First-principles data

## orthorhombic Mg2FeGa3 (space group Cmcm, No. 63)
r2SCAN meta-GGA results
atomic volume: 16.3 Å³/atom